Calculations on K4NiPdAs4 (space group C2/m) with r²SCAN yield a calculated Eg of 0.58 eV.
Calculations on BaN₂ (space group C2/c, no. 15) with PBEsol yield a calculated Eg of 0.00 eV.